compound, symmetry, case, theory, remark, result
CdZn3STe3, Pmm2, "neutral vacancy on the Cd sublattice (VCd), 32-atom supercell, referenced to the pure elements", SevenNet-0 (machine-learned potential), -, ΔEf 1.5 eV
LaNiSiN, P4/nmm, "neutral Si-on-Ni antisite, 32-atom cell, from the pure elements", PET-OMat-S (machine-learned potential), -, ΔEf 0.9 eV
LiMoOsAl(1 1 0), F-43m, 10.6 Å thin film, MS-PBEl, doubtful: it includes the strain energy of another functional's geometry, surface formation energy 2.5 J/m2
Pt3Ga(1 0 1), I4/mcm, 4.5 Å thin film, r²SCAN+SOC, "doubtful: the cells may differ in a second way, such as a distortion that only some of them made, so their differences needn't come from the stated change", workfunction 5.3 eV
BaSrNiSbO6, F-43m, -, DFT-PBEsol, -, formation energy per atom -2.0 eV per atom
Cd4Hg2SSe5, R3, "neutral vacancy on the Cd sublattice (VCd) (site 1 of 2), 24 atoms per supercell", DFT-r2SCAN, -, average outward breathing displacement of the defect's nearest neighbours -0.130 angstrom; maximum change in position of a host atom 0.279 angstrom
NbS2H, -, "substitutional P on the S site (PS) in a sheet, substituted fraction x = 1/18", PET-OMat-S (machine-learned potential), -, substitution energy 1.8 eV
CaMgLaAg, P4mm, -, PET-MAD-S 1.6 (machine-learned potential), -, bulk modulus 34 GPa
Sr5Ge3, I4/mcm, "substitutional Si on the Ge site (SiGe) (8-fold site), substituted fraction x = 1/12", DFT-HSE06, doubtful: it includes the strain energy of another functional's geometry, substitution energy 0.6 eV
Sr2CN2ClBr, Cm, -, DFT-r2SCAN, -, formation energy per atom -1.8 eV per atom
Ta2NbWS8, P3m1, "Sc substituting for Ta (site 2 of 2), 1 in 6", r²SCAN+rVV10, -, D(E) averaged from about 0.4 eV below to about 0.4 eV above EF 0.457 states/eV per atom
VHf2Se4S2, C2/m, -, DFT (LDA), -, D(E) averaged from about 0.4 eV below to about 0.4 eV above EF 0.463 states/eV per atom; spin polarization near EF 73.11 %; maximum atom-resolved spin moment 1.191 Bohr magnetons
titanium monosilicide(1 0 0), Cmmm, 9.0 Å thin film, DFT-r2SCAN, -, workfunction 3.9 eV
RbGa2F7, Cmmm, -, DFT-HSE06, doubtful, direction-averaged hole mass mh (harmonic mean) 3.913 m0
CoNiCu(1 1 0), P4mm, 5.2 Å thin film, optB88-vdW, -, workfunction 4.6 eV
CaSc2MoO6, R3, "substitutional N on the O site (NO) (4-fold site), substituted fraction x = 1/24", DFT-HSE06, -, theoretical energy gap between occupied and unoccupied states 1.954 eV; net spin magnetization integrated over the cell 7 Bohr magnetons; maximum atom-resolved spin moment 1.231 Bohr magnetons
IrCoCuAl, F-43m, "(110) surface, 4.1 Å film", optPBE-vdW, -, D(E) averaged from about 0.2 eV below to about 0.2 eV above EF 1.306 states/eV per atom; spin polarization near EF -64.49 %; maximum atom-resolved spin moment 1.606 Bohr magnetons
Rh2In9(0 0 1), P21/c, 9.7 Å thin film, DFT-PBEsol, -, surface formation energy 0.9 J/m2
HfCo2B2(1 0 0), I4/mmm, 3.4 Å thin film, mBEEF, -, workfunction 4.3 eV
Mg4Pb4S7Se, C2/m, "neutral vacancy on the Mg sublattice (VMg) (next to 5 S and 1 Se), 32-atom supercell, referenced to the pure elements", DFT-PBEsol, -, ΔEf 4.1 eV
MgAl2TiO6, R3, "substitutional P on the O site (PO) (site 1 of 2), substituted fraction x = 1/24", DFT-PBEsol, -, net spin magnetization integrated over the cell 1 Bohr magnetons; maximum atom-resolved spin moment 0.377 Bohr magnetons
HfZr2TiS8, Pm, "two-dimensional structure, 2L", r²SCAN+D3(BJ), -, energy of cleavage 0.4 J/m2
ZnCr2SnO6, R3, "neutral vacancy on the Cr sublattice (VCr) (site 2 of 2), 40-atom supercell, referenced to the pure elements", DFT-PBEsol, -, ΔEf 4.0 eV
Mg2AuGa2, C2/m, "substitutional Hg on the Au site (HgAu), substituted fraction x = 1/6", PET-OMAD-S (machine-learned potential), -, substitution energy 0.9 eV
Ba5Ge2Bi, I4/mcm, "neutral Ge vacancy, 32-atom cell, from the pure elements", r²SCAN+SOC, doubtful: it includes the strain energy of another functional's geometry, ΔEf 2.2 eV
ZrPt2Ag, I4/mmm, -, r²SCAN+SOC, -, D(E) averaged from about 0.4 eV below to about 0.4 eV above EF 0.357 states/eV per atom
Bi2Sb4Se4Te5, Cm, "sheet, 2 layers", PET-OMAD-S+D3(BJ) (machine-learned potential), -, energy of cleavage 0.7 J/m2
silver aluminium telluride, I-42d, "substitutional Fe on the Ag site (FeAg), substituted fraction x = 1/8", PBEsol+DMFT, -, highest long-lived on-site d-electron moment in the paramagnetic (PM) phase 2.878 Bohr magnetons; max. d-shell μ_inst 2.924 Bohr magnetons
Ba2AgZn3, Fmmm, -, mBEEF, -, D(E) averaged from about 0.4 eV below to about 0.4 eV above EF 0.712 states/eV per atom
Ti2ZnO, Cmcm, "(110) surface, 8.7 Å film", HSE12s, -, workfunction 3.0 eV
Mg8Rh2Au, P-1, "neutral N in an interstitial position (N_i), 33 atoms per supercell", DFT-HSE06, -, D(E) averaged from about 0.4 eV below to about 0.4 eV above EF 0.273 states/eV per atom
CoNi4, I4/m, -, PET-OMat-S (machine-learned potential), -, volume 11 A^3/atom